First-principles data

CoNi3Si8 (P4/mmm) by LDA -> average DOS within approximately ±0.4 eV of the Fermi level 0.197 states/eV per atom
W2Mo2S5Se3 (Cm), In substituting for Mo (next to 5 S and 1 Se), 1 in 4 by PBEsol (remark: doubtful: it includes the strain energy of another functional's geometry) -> substitution energy E_sub 5.26 eV